DFT-r2SCAN run on beta-Ga2O3, oxygen self-interstitial next to hydrogen in an interstitial position (O_i–H_i), total magnetic moment 1 μB for q = 0 and 0 μB for q = -1, metastable configuration at q = -1 (remark: one charge is never the lowest (negative U); the host also self-traps holes; such energies were too low in their lab check) finished: vertical emission energy for radiative hole capture at charge state -1 = 0.30 eV
PBE0-D3(BJ)/SMD//B3LYP-D4 with no outer waters run on aqueous conversion of [Hf(C2O4)3(H2O)2]²⁻ (square antiprismatic, singlet, ligand bound by 6 carboxyl O) to [Hf(C2O4)3(H2O)]²⁻ (capped octahedral, singlet, ligand bound by 6 carboxyl O), balanced by liquid water; ligand, in any protonation state: oxalate (remark: not checked against measurements) finished: standard free energy change ΔG° at 25 °C = 2.9 kJ mol⁻¹
RPBE run on B at the coincidence interface of Rh(111) with Ti(0001), one solute atom per 1.00 nm², matched at 16:13 surface cells, rotated by 13.9°, Ti strained by 1.6% and 1.6% (remark: the same calculation in r2SCAN missed its lab check; an idealized interface, with no sites tried inside the Ti; a lower structure may exist; a lower, rearranged form on a fracture surface isn't counted; the conductor would break within itself first) finished: Rice-Wang change in work of separation per solute atom, solute on the Ti fracture surface (negative if embrittling) = 1.02 eV
LC-ωPBE-D3(BJ)/SMD//B3LYP-D4 run on the aqueous reaction H2O2 + Si(OH)2(NHSiH3)2 → SiH3(NH2) + Si(OH)2(OOH)(NHSiH3), undissociated molecules at 1 mol/L in pure water, no explicit solvent (remark: checked against only a few measurements) finished: G(products) − G(reactants) at 25 °C = -6.6 kJ mol⁻¹